Simulation summary

[r2SCANh] silver rhodium oxide (AgRhO3) in P-1 (remark: the magnetic order is undecided): maximum local magnetic moment = 0.66 μ_B, magnetization = 0.00 T
[r2SCAN] gadolinium manganese oxide (Gd6MnO12) in R-3: maximum local magnetic moment = 6.79 μ_B, magnetization = 1.94 T, magnitude of the spin polarisation of the Fermi-level density of states = 100 %, min(E_non-FM) − E_FM = 10.4 meV per magnetic atom
[r2SCAN+U] Al1 Fe1 O8 P2 in C2: maximum local magnetic moment = 3.86 μ_B, magnetization = 0.00 T, min(E_non-FM) − E_FM = -5 meV per magnetic atom
[r2SCAN] Tb6FeSb2 in P-62m (remark: 4f moments left out): maximum local magnetic moment = 2.71 μ_B, magnetization = 0.02 T, magnitude of the spin polarisation of the Fermi-level density of states = 27 %, min(E_non-FM) − E_FM = 43 meV per magnetic atom
[HSE06] calcium neodymium manganese oxide (Ca2Nd2Mn2O9) in P2_1/c (remark: 4f moments left out): maximum local magnetic moment = 2.55 μ_B, magnetization = 0.00 T, min(E_non-FM) − E_FM = -9 meV per magnetic atom
[r2SCAN] Mn2Ti3SnO12 in P-421m: maximum local magnetic moment = 2.50 μ_B, magnetization = 0.00 T, min(E_non-FM) − E_FM = -3 meV per magnetic atom
[r2SCAN] strontium lanthanum copper oxide (Sr2La4Cu4O13) in Cmmm: maximum local magnetic moment = 0.65 μ_B, magnetization = 0.00 T, magnitude of the spin polarisation of the Fermi-level density of states = 0.00 %, min(E_non-FM) − E_FM = -68.2 meV per magnetic atom
[r2SCAN] gadolinium silver gallium oxide (Gd8AgGa7O24) in P2_1/c (remark: the magnetic order is undecided): maximum local magnetic moment = 6.87 μ_B, magnetization = 0.00 T, min(E_non-FM) − E_FM = -2 meV per magnetic atom